Simulation summary

According to ωB97M-V//ωB97X-D3(BJ), gaseous InMe2(iPr-amd) (name: (N,N'-diisopropylacetamidinato)dimethylindium) (remark: the ion is at best metastable) has an In 5p component of the MO hosting the attached electron after anion rearrangement of 47 %, an In 5s component of the MO hosting the attached electron after anion rearrangement of 22 %, a C 2p component of the MO hosting the attached electron after anion rearrangement of 13 %, a H 1s component of the MO hosting the attached electron after anion rearrangement of 5 %, a C 2s component of the MO hosting the attached electron after anion rearrangement of 4 % and a proportion of the rearranged anion's extra-electron orbital not accounted for by shells occupied in the isolated atoms of 7 %.